Computed values

Within DFT-LDA, Zn incorporated on the Ga sublattice in hexagonal Ti2Ga (P63/mmc, #194) (1 in 12) (remark: doubtful: it includes the strain energy of another functional's geometry) is found to have a substitution energy E_sub of 1.0 eV. Within DFT-LDA, Al incorporated on the Ge sublattice (4-fold site) in orthorhombic ordered Ge1.5Si1.5N4 (Imm2, #44) (1 in 6) (remark: doubtful: it includes the strain energy of another functional's geometry) is found to have a substitution energy E_sub of -0.7 eV. Ga incorporated on the Cu sublattice (site 2 of 2) in monoclinic MgCuO2 (P21/m, #11) (1 in 8) was studied in MS2 (remark: doubtful: it includes the strain energy of another functional's geometry), where its substitution energy E_sub equals -2.7 eV. Within DFT (PBEsol), La substituting for Ba in Ba2TiNbO6 (P4/mmm) (1 in 6) (remark: doubtful: it includes the strain energy of another functional's geometry) is found to have a substitution energy E_sub of -0.2 eV. Zn substituting for Ga in In2GaAlN4 (I-4) (1 in 4) was studied in MACE-MPA-0 (machine-learned potential), where its substitution energy E_sub equals 1.6 eV. Within DFT (PBEsol), Cd incorporated on the Ga sublattice in GaN (1 in 18) is found to have a substitution energy E_sub of 3.8 eV. Pb incorporated on the Sn sublattice in tetragonal Cd6SnSb (P4/mmm, #123) (1 in 4) was studied in revPBE (remark: doubtful: it includes the strain energy of another functional's geometry), where its substitution energy E_sub equals 0.0 eV. Within r2SCAN meta-GGA, Ga incorporated on the Ge sublattice in orthorhombic MgCoGeO4 (Imma, #74) (1 in 4) (remark: doubtful: it includes the strain energy of another functional's geometry) is found to have a substitution energy E_sub of 0.0 eV. Within optB88-vdW, Ge incorporated on the Bi sublattice in hexagonal BiTaS4 (P-6m2, #187) (1 in 4) (remark: doubtful: it includes the strain energy of another functional's geometry) is found to have a substitution energy E_sub of -0.6 eV. B incorporated on the Ge sublattice (site 2 of 5) in orthorhombic ordered Si0.125Ge0.875 (Amm2, #38) (1 in 28) was studied in vdW-DF-cx (remark: doubtful: it includes the strain energy of another functional's geometry), where its substitution energy E_sub equals 0.8 eV. Sb incorporated on the Se sublattice in trigonal ordered WS1.5Se0.5 (P-3m1, #164) (1 in 6) was studied in DFT-LDA (remark: doubtful: it includes the strain energy of another functional's geometry), where its substitution energy E_sub equals 2.3 eV. Within MACE-MPA-0 (machine-learned potential), Ni incorporated on the Pt sublattice in cubic PtHg4 (Im-3m, #229) (1 in 5) is found to have a substitution energy E_sub of 0.6 eV. Se incorporated on the S sublattice (site 2 of 5) in a sheet of ordered Hf0.4Zr0.6S2 (1 in 20) was studied in revPBE (remark: doubtful: it includes the strain energy of another functional's geometry), where its substitution energy E_sub equals 0.4 eV. Within DFT (PBEsol), P incorporated on the Sb sublattice (site 1 of 5) in monoclinic ordered Ga0.8Al0.2Sb (Cm, #8) (1 in 15) is found to have a substitution energy E_sub of -0.4 eV. Within DFT (PBEsol), Ga incorporated on the Si sublattice in rhombohedral ordered Si0.5Sn0.5 (R-3m, #166) (1 in 14) is found to have a substitution energy E_sub of -0.8 eV. Au incorporated on the Cd sublattice in hexagonal CaCdGeP2 (P63mc, #186) (1 in 6) was studied in r2SCAN meta-GGA (remark: doubtful: it includes the strain energy of another functional's geometry), where its substitution energy E_sub equals 0.6 eV.